crystal	symmetry	experiment	method	result
ReCrGdB6	Imm2, orthorhombic	-	r2SCAN meta-GGA	density 8.81 g/cm³; energy above competing phases 94 meV/atom; cohesive energy 6.29 eV/atom; states at Fermi level 0.28 per eV per atom
BiPd3	I4/mmm, tetragonal	-	r2SCAN meta-GGA	density 12.70 g/cm³; energy above competing phases -6 meV/atom; cohesive energy 3.89 eV/atom; states at Fermi level 0.22 per eV per atom
lithium trifluoroberyllate	Ibam, orthorhombic	-	GGA-PBE	density 1.91 g/cm³; energy above competing phases 3 meV/atom; cohesive energy 4.92 eV/atom
Ru2MgNaP2	P4mm, tetragonal	-	r2SCAN meta-GGA	density 5.28 g/cm³; energy above competing phases 54 meV/atom; cohesive energy 4.33 eV/atom; states at Fermi level 0.23 per eV per atom
RbLa2CuS6	C2/m	-	r2SCAN+rVV10	density 4.10 g/cm³; energy above competing phases 14 meV/atom; cohesive energy 4.79 eV/atom
CrCl	Fm-3m	-	r2SCAN+U	density 3.57 g/cm³; energy above competing phases 488 meV/atom; states at Fermi level 0.16 per eV per atom
Mo2Tl3Cl9	R3m, rhombohedral	-	r2SCAN+U	density 4.83 g/cm³; energy above competing phases -29 meV/atom
Bi2I3Cl3	C2/c, monoclinic	-	r2SCAN+rVV10	density 4.96 g/cm³; cohesive energy 2.52 eV/atom
PbCdF6	R-3	-	r2SCAN+rVV10	density 7.60 g/cm³; energy above competing phases 107 meV/atom; cohesive energy 3.38 eV/atom
MnSc2S4	Fd-3m	density 3.03 g/cm³ (spinel)	r2SCAN meta-GGA	density 3.04 g/cm³; energy above competing phases -15 meV/atom; cohesive energy 5.20 eV/atom
Np2CsSe6	Immm, orthorhombic	-	r2SCAN meta-GGA	density 6.43 g/cm³; energy above competing phases -62 meV/atom; cohesive energy 4.18 eV/atom; states at Fermi level 0.40 per eV per atom
calcium ferrate(IV)	R-3c, rhombohedral	-	r2SCAN+U	density 4.46 g/cm³; states at Fermi level 0.11 per eV per atom